{"formula": "Sc4SnTe3", "sg": "Pm-3m, No. 221", "case": "on the lattice of Sc4GeTe3", "xc": "DFT (PBEsol)", "bulk elastic modulus [GPa]": 85}